NiAs-type TiAs in P6$_{3}$/mmc by WC → computed band gap 0.0 eV
ordered MgTe$_{0.5}$S$_{0.5}$ in P$\bar{4}$m2 by AM05 → computed band gap 1.7 eV
Cd$_{3}$Mg$_{3}$S$_{2}$Se$_{4}$ in P3m1 by AM05 → computed band gap 1.3 eV
Zr6Zn2P in P-62m by HSE06 → computed band gap 0.0 eV
Na$_{3}$AuO in Pm$\bar{3}$m by PBEsol → computed band gap 1.0 eV
Hg3GeS4 in P1 by MN12-SX → computed band gap 2.2 eV
Mg2Hg3Zn3Se8 in P3m1 by B1WC → computed band gap 0.9 eV
chalcopyrite BeSiAs$_{2}$ by GLLB-SC → computed band gap 1.8 eV